Simulation summary

Formula  Symmetry  System  Method  Remark  Energy relative to the I4mm ordering with 40% unlike pairs [meV atom⁻¹]
Au₅AgPd₂Hf₄  I4mm  I4mm ordering, 10% unlike pairs  vdW-DF  doubtful: it includes the strain energy of another functional's geometry  7.238